First-principles data

At the HISS level, an atomically thin sheet of VNICl3 shows an ionization energy of 7.9 eV. According to LAK, the (110) surface of zinc blende BePo (10.3 Å thick film) has an ionization energy of 4.8 eV. At the HSE06 level, a Se dopant on a Te site (Se_Te) in a sheet of ZrTeHI (1 out of 9) (remark: doubtful) shows an ionization energy of 4.7 eV. According to HSE06, the (11-20) surface of BiCoTlCl6 [P312, no. 149] (13.4 Å thick film) has an ionization energy of 7.5 eV. According to HISS, the (010) surface of GdSi [Pnma, no. 62] (3.8 Å thick film) has an ionization energy of 3.1 eV. According to PBEsol, the (001) surface of ZrGd2O5 [Cmcm, no. 63] (16.3 Å thick film) has an ionization energy of 3.9 eV. According to PBEsol, the (100) surface of In4GaP4As [I-4m2] (4.1 Å film) has an ionization energy of 5.2 eV. At the PBEsol level, the (110) surface of ordered Si0.5Ge0.25Sn0.25 [Fmm2, no. 42] (13.0-Å-thick slab passivated with hydrogen) shows an ionization energy of 4.4 eV. At the HSEsol level, a (11-20) film of ScInS2 (about 7 Å thick (on the ordered crystal's own axes)) shows an ionization energy of 5.3 eV. According to r²SCAN, the (001) surface of CdK2GeSe4 [I-42m, no. 121] (6.8 Å thick film) has an ionization energy of 5.9 eV. At the WC level, the (001) surface of Bi2CaO4 [C2/m, no. 12] (18.3 Å thick film) shows an ionization energy of 5.5 eV. At the mBEEF level, the (010) surface of YAlN2 [Pna21] (10.5 Å film) shows an ionization energy of 4.2 eV. At the LDA level, the (100) surface of SrCa4S5 [C2/m] (5.8 Å film) shows an ionization energy of 4.3 eV. At the mBEEF level, the (100) surface of Na2CsH3 [Immm, no. 71] (8.2 Å thick film) shows an ionization energy of 4.4 eV. According to BEEF-vdW, the (001) surface of HfBaSe3 [Cmcm, no. 63] (5.2 Å thick film) has an ionization energy of 5.0 eV. At the N12 level, a (11-20) film of KZnP (about 8 Å thick) shows an ionization energy of 3.6 eV.